Simulation summary

dissociation of adsorbed CH2CHCH2 into adsorbed CH2CHCH and H on Ir(211) / optB88-vdW//rev-vdW-DF2 (remark: the same calculation in rev-vdW-DF2 missed its lab check) / activation energy from the adsorbed reactant 0.65 eV
amorphous SiO2 with one OH group to six Si (modelled as Si36O75H6), one Kr atom, at one cell's bottleneck, in a ring of 12 Si and 12 O atoms, centred 2.28 Å from the nearest atom of the undisturbed glass, closest contact Kr to O 2.83 Å / PBE0-D3(BJ) on r²SCAN+rVV10 geometries (remark: not checked against measurements; the glass is a bond-switching model) / E_a for permeation (highest transition state on the easiest route through the glass vs. the free gas) 0.69 eV / E_TS − E_min for diffusion (TS: highest point of the easiest path through the glass, min: lowest-energy site) 1.06 eV
the gas-phase dissociative ionization e⁻ + BH(NH2) → B(NH2)⁺ + H + 2 e⁻ / r²SCAN-D4//ωB97X-D3(BJ) (remark: not checked against measurements) / thermochemical threshold at 0 K 11.91 eV
aqueous conversion of [Hf(NH2O)(OH)3(H2O)2] (distorted pentagonal bipyramidal, singlet, ligand bound by 1 O on N and 1 amine N) to [Hf(NH2O)(OH)3(H2O)] (trigonal prismatic, singlet, ligand bound by 1 O on N and 1 amine N), balanced by liquid water; ligand, in any protonation state: hydroxylamine / PBE0-D3(BJ)/SMD//B3LYP-D4 with no outer waters (remark: not checked against measurements) / standard free energy change ΔG° at 25 °C 1.3 kJ mol⁻¹
Pt3Ti intermetallic in Pm-3m, glide on (111) with slip vector 1/2[1-10], slip between atomic layers separated by 2.26 Å / LDA on r²SCAN geometries (remark: not checked against measurements) / unstable SFE with out-of-plane relaxation only 869 mJ/m² / generalised stacking fault energy at complete slip, with relaxation restricted to the normal direction 376 mJ/m²
IGZO in P2/m, Ir_Ga defect, Ga and Zn ordered in rows, charge +1, spin 1/2, about Cs symmetry, nucleus: Ga with 5 O at 1.89 to 2.23 Å, 3.16 Å from the atom with the most spin / PBEsol on HSE06 geometries / e²qQ/h for ⁶⁹Ga 9.93 MHz / Voronoi spin population of the atom -0.002 electrons
β-silicon nitride, Ag_Si defect, net magnetization 1 μB (q = -2), 0 μB (q = -3) / r2SCAN (remark: such values missed their lab check) / emission bandwidth at 0 K for electron capture by a center of charge -2 0.44 eV / emission FWHM at 0 K for hole capture in charge state -3 0.46 eV
the gas-phase dissociative electron attachment e⁻ + SnHEt → SnEt⁻ + H / r²SCAN-D4//ωB97X-D3(BJ) (remark: not checked against measurements) / thermochemical threshold at 0 K 1.44 eV